Q: What does rev-vdW-DF2 give for CH3C(CH)CH2 adsorbed on Cu(111)?
A: The nearest-neighbour C_ads–Cu_surf distance is 1.98 Å and the longest intra-adsorbate C-C bond length is 1.51 Å.